Hf-site Ta adjacent to Hf-site Y in monoclinic HfO2 (space group P2_1/c) (charge +1, spin 1/2, about C1 symmetry, nucleus: Hf with 7 O at 2.06 to 2.18 Å, 2.15 Å from the atom with the most spin) was studied in r²SCAN on HSE06 geometries (remark: the isotropic part lacks core polarization), where its isotropic hyperfine coupling constant of ¹⁷⁷Hf equals -16.8 MHz and its axial part (A∥ − A_iso)/2 of the ¹⁷⁷Hf hyperfine tensor equals 0.60 MHz. a Si vacancy plus 2 H atoms near the interface of Si4O5N2 on an Si(001) substrate (3.4 Å deep in Si, measured from interface 1) was studied in HSE06 (remark: one site in one model), where its total spin moment in charge state -1 equals 1 Bohr magnetons and its Hirshfeld spin on the main spin-bearing atom, Si, q = -1 equals 0.29 Bohr magnetons. Within HSE06 ΔSCF on r²SCAN geometries, a Ga atom (neighbours O at 1.86, 1.87, 1.95 and 2.17 Å; H at 1.75 Å; nearest metal Ga at 2.93 Å; 1.75 Å from the defect) at an O vacancy holding one H (charge +1; as H on metal; the missing O was bonded to 1 In, 1 Ga and 1 Zn; nearest metals Ga at 1.9 Å, In at 2.2 Å, Zn at 2.2 Å, Ga at 3.4 Å and Ga at 3.6 Å) in amorphous multicomponent oxide with In, Ga and Zn cations in a mole ratio of 1:4:1 (remark: not checked against measurements; a learned potential made the glass; without the cell's charged background, about 0.2 eV higher per unit of positive charge) is found to have a Ga 2p core-level binding energy shift relative to the Ga average in the defect-free film of 0.46 eV. Within HSE06, Al-site Fe in Al2SbAs (space group P-4m2) (alloy with an ordered atomic arrangement) (remark: may be too deep; this method missed its lab check on levels) is found to have a PL FWHM (300 K, electron capture, initial charge 0) of 0.20 eV. A Cl atom (bonded to Si; one of 2 alike) of intact adsorbed SiHCl3 on clean (10-10) surface of AlN (θ = 1.08 nm⁻²) was studied in r²SCAN on r²SCAN+rVV10 geometries (remark: partly dissociated, with a bond stretched by over 18%; at best metastable, as a reacted form is lower), where its Bader effective charge of chlorine in the ground state equals -0.73 e, its QTAIM charge of Cl in the presence of the core hole, including the hole's charge equals 0.01 e and its adsorbate Bader electron gain in the core-hole state (overstates charge transfer) equals 0.18. AlH(CH3)2* ⟶ AlH(CH3)* + CH3* on Al/Ni-terminated NiAl(110) with a Cp areal density of 2.4 per nm² (surface cell area 1.64 nm²) was studied in RPBE//rev-vdW-DF2 (remark: the search may have missed a lower arrangement of the layer; the clean surface's cell may differ in width), where its ETS(covered) − ETS(clean), both relative to the gas phase equals 0.64 eV. Within r²SCAN ΔSCF on r²SCAN+rVV10 geometries, a Si atom (in SiH3; bonded to 3 H, and to N of the surface) of reacted Si2H6 (split into SiH2 (on N and Si), H (on Si) and SiH3 (on N and Si)) on bare β-Si3N4(0001) (coverage 0.67 per nm²) (remark: not checked against measurements; the surface is metastable, as it has a lower form; other products may be lower) is found to have a Si 2p3/2 binding energy minus that of Si bonded to 3 H and Si in gaseous Si2H6 of 0.83 eV, an initial-state Si 2p3/2 CLS vs. Si with 3 H and one Si as nearest neighbors in Si2H6 vapor of 2.32 eV and a relaxation contribution to the Si 2p3/2 chemical shift, referenced to silicon bonded to 3 H and one Si in the free Si2H6 molecule of -1.49 eV. Within BEEF-vdW on rev-vdW-DF2 geometries, an ordered monolayer of the phosphonic acid C12H11O3P (R-PO(OH)2 → RPO3H* + ½ H2, R = biphenyl-4-yl) on clean platinum (111) surface (remark: not checked against measurements; a small difference, which magnifies errors) is found to have a grafting energy per additional molecule between grafting densities of 3.75 and 4.28 nm⁻² (negative = favourable) of 0.9 eV. An In atom (bonded to 6 O at 2.10 to 2.37 Å) in amorphous multicomponent oxide with In, Ga and Zn cations in a mole ratio of 3:2:1 (quenched sample no. 3, free of defects) was studied in LAK on r²SCAN geometries (remark: such values missed their lab check, which had only other elements; a learned potential made the glass), where its nuclear quadrupole interaction constant C_Q(¹¹⁵In) equals 149 MHz. La-site Si adjacent to an O-site vacancy in hexagonal La2O3 (space group P-3m1) (charge +1, on the O site with 4 La at 2.37 to 2.45 Å, atom: O with 1 Si at 1.74 Å and 3 La at 2.39 to 2.41 Å, 1.7 Å from the defect) was studied in PBEsol ΔSCF on r²SCAN geometries (remark: such values missed their lab check), where its ΔEB(O 1s) relative to the same site in the perfect lattice equals 0.95 eV and its O 1s BE shift referenced to the mean over O sites in the pristine host equals 1.08 eV. Within r²SCAN ΔSCF on r²SCAN+rVV10 geometries, a Hf atom (in C8H25HfN4; bonded to 4 N, and to O of the surface) of reacted Hf(NMe2)4 (turned into C8H25HfN4 (with H from the slab, on O)) on hydroxylated wurtzite ZnO(10-10) with 3.0 on-top OH, 3.0 μ-OH and 3.0 H2O per square nanometre (θ = 0.75 nm⁻²) (remark: its lab check passed, but had no case like this; its calibration, in a metal, may not carry over; other products may be lower; less sure for a transition metal in a compound) is found to have an EB(Hf 4f7/2) (adsorbate-free surface E_vac = 0, calibrated to one experimental line) of 20.12 eV. Within r²SCAN ΔSCF, a Zn atom (neighbours O at 1.90, 1.91, 2.04, 2.19 and 2.43 Å; nearest metal Zn at 2.58 Å; 2.49 Å from the defect) at interstitial H (charge +1; as a hydroxyl; nearest metals Zn at 2.4 Å, Zn at 2.5 Å, In at 2.5 Å, Ga at 2.7 Å and In at 2.7 Å) in amorphous multicomponent oxide with In, Ga and Zn cations in a mole ratio of 2:1:3 (remark: not checked against measurements; a learned potential made the glass; includes a lasting rearrangement of the glass; without the cell's charged background, about 0.2 eV higher per unit of positive charge) is found to have a Zn 2p core-level binding energy shift relative to the Zn average in the defect-free film of -0.01 eV. TaCl5 adsorbed on silicon-terminated TaSi2(10-12) after deposition of 11.8 at./nm² of silicon (surface cell area 1.53 nm²) was studied in r²SCAN+rVV10//rev-vdW-DF2 (remark: the same calculation in rev-vdW-DF2 missed its lab check on clean surfaces; a ligand has nearly left the adsorbed molecule; the clean surface was searched harder than the layer), where its shift in adsorption energy vs. the clean surface (positive if weaker) equals 0.48 eV. Within r2SCAN, a Ga atom (bonded to 4 O; 3.67 Å from the defect) at interstitial H (charge -1; as H on metal; nearest metals Zn at 1.8 Å, Zn at 1.8 Å, Zn at 2.5 Å, Zn at 2.7 Å and In at 3.0 Å) in amorphous multicomponent oxide with In, Ga and Zn cations in a mole ratio of 1:1:2 (remark: not checked against measurements; a learned potential made the glass; usually not the lowest form at this charge; without the cell's charged background, about 0.2 eV higher per unit of positive charge; with the core hole its sign may differ) is found to have an initial-state Ga 1s core-level shift (CLS) from the mean Ga binding energy in the defect-free film of -0.09 eV and an initial-state Ga 1s core-level shift (CLS) from the same atom's binding energy in the pristine structure of -0.02 eV. Within r²SCAN with a full core hole, an O atom (neighbours Zn at 1.94 Å (which has 4 O), In at 2.10 Å (6 O), In at 2.29 Å (5 O), In at 2.34 Å (5 O)) in amorphous In-Zn oxide (In:Zn = 5:1) (defect-free, quenched sample 7, rearranged to a lower form, 1 eV broadening, energy scale calibrated to ZnO's measured peak) (remark: not checked against measurements; a learned potential made the glass) is found to have an O K-edge XAS peak cross-section (1st of 3 peaks) of 0.95 Mb, a cross section at the 2nd of 3 maxima in the O K-edge NEXAFS of 0.73 Mb and an O K-edge absorption cross section at the 3rd of 3 peaks of 0.67 Mb. Within LAK on r²SCAN geometries, a Ga atom (bonded to 4 O; 3.73 Å from the defect) at an O vacancy holding one H (charge +1; as H on metal; the missing O was bonded to 1 In and 2 Ga; nearest metals Ga at 1.8 Å, Ga at 1.9 Å, In at 2.1 Å, Ga at 3.0 Å and Ga at 3.3 Å) in a-In-Ga-O (cation ratio In:Ga = 1:2) (remark: such values missed their lab check; a learned potential made the glass) is found to have a ⁷¹Ga NMR quadrupolar coupling parameter C_Q of 23.8 MHz.